outward diffusion of F at the Si-terminated hexagonal MoSi2(10-11) surface, the most weakly bound atom of an adsorbed layer of 5.6 F atoms/nm² (4 per cell), with the others left on the surface, from its most stable site up to 2.15 Å deep to that on the surface
functional: RPBE on rescaled rev-vdW-DF2 geometries
remark: not checked against measurements; metastable, as a structure with a displaced host atom lies lower; the saddle leads to a state with another adatom moved; not the effective barrier, as the route passes a lower minimum that would trap the atom
energy of the saddle point relative to the starting site (without zero-point energy): 0.18 eV

outward O diffusion at the mixed Si/Ti-terminated (131) surface of C54-TiSi2, axes a < b < c, 1.4 O atoms/nm², from its most stable site 2.15 to 4.3 Å deep to that up to 2.15 Å deep
functional: r2SCAN+rVV10 on rescaled rev-vdW-DF2 geometries
remark: not checked against measurements; a lower route may have been missed; not the effective barrier, as the route passes a lower minimum that would trap the atom
energy of the saddle point relative to the starting site (without zero-point energy): 0.46 eV